DFT results

ScCsTe2 (space group No. 166)
functional: HSE
theoretical E_gap: 1.62 eV